According to DFT (PBEsol), the (11-20) face of Ir2PdNi (space group R-3m) (6.7 Å film) has a density of states within about 0.2 eV of the Fermi level of 1.836 states/eV per atom. According to DFT (r2SCAN), the (110) face of MoPt3Cu2 (space group P4/mmm) (11.7 Å film) has a density of states within about 0.2 eV of the Fermi level of 0.772 states/eV per atom. According to DFT (r2SCAN), a (001)-cut slab of MgLa3Al (about 11 Å thick ({110} on the underlying tetragonal axes)) has a density of states within about 0.2 eV of the Fermi level of 0.918 states/eV per atom. According to DFT (PBEsol), the (110) face of orthorhombic WP (8.4 Å film) has a density of states within about 0.2 eV of the Fermi level of 0.599 states/eV per atom. According to HISS, a (10-10) film of HfNbCSn (about 8 Å thick, with Pb for the outermost Sn) has a density of states within about 0.2 eV of the Fermi level of 0.491 states/eV per atom. At the DFT (PBEsol) level, the (110) surface of CsCl-type LuCd (space group Pm-3m) (12.8 Å film) shows a density of states within about 0.2 eV of the Fermi level of 0.903 states/eV per atom. According to r2SCAN+D3(BJ), V2Pd (space group P4/nmm) has a density of states within about 0.2 eV of the Fermi level of 0.871 states/eV per atom. According to hybrid DFT (HSE06), the (100) surface of CaMgGa2Al (space group I-4m2) (10.6 Å film) has a density of states within about 0.2 eV of the Fermi level of 0.312 states/eV per atom. At the DFT (r2SCAN) level, a (110)-cut slab of RhNiAl2 (about 12 Å thick, with Ga for the outermost Al) shows a density of states within about 0.2 eV of the Fermi level of 0.501 states/eV per atom. According to DFT (PBEsol), the (110) face of Mg4MnPd5 (space group P4/mmm) (6.4 Å film) (remark: not the ground state; doubtful) has a density of states within about 0.2 eV of the Fermi level of 0.495 states/eV per atom. At the mBEEF level, the (001) face of Ba2SnBi2 (space group Immm) (15.3 Å film) shows a density of states within about 0.2 eV of the Fermi level of 0.615 states/eV per atom. According to DFT (r2SCAN), the (101) face of PdTl2 (space group I4/mcm) (8.7 Å film) has a density of states within about 0.2 eV of the Fermi level of 0.514 states/eV per atom. According to DFT (PBEsol), the (11-20) face of Zr4ZnInC2 (space group P-6m2) (6.6 Å film) has a density of states within about 0.2 eV of the Fermi level of 0.693 states/eV per atom. According to hybrid DFT (HSE06), the (100) face of Y3Fe2B2N3 (space group I4/mmm) (6.8 Å film) has a density of states within about 0.2 eV of the Fermi level of 0.097 states/eV per atom, a spin polarisation near the Fermi level of 47.39 % and a largest spin moment on one atom of 2.962 μB. At the r2SCAN+D3(BJ) level, the (001) face of Ba2Mg2Ga (space group C2/c) (11.2 Å film) shows a density of states within about 0.2 eV of the Fermi level of 0.737 states/eV per atom. According to DFT (r2SCAN), the (001) face of Co4InS8 (space group F-43m) (4.8 Å film) has a density of states within about 0.2 eV of the Fermi level of 0.286 states/eV per atom, a spin polarisation near the Fermi level of -47.06 % and a largest spin moment on one atom of 0.747 μB.